Q: What does r2SCAN+rVV10 give for PH3 adsorbed on Ge(110), with one H on each top Ge atom (coverage 0.74 per nm², intact)?
A: The shortest non-bonded adsorbate P to surface H distance is 3.03 angstrom and the largest adsorption-induced change in P-H bond length is 0.001 angstrom.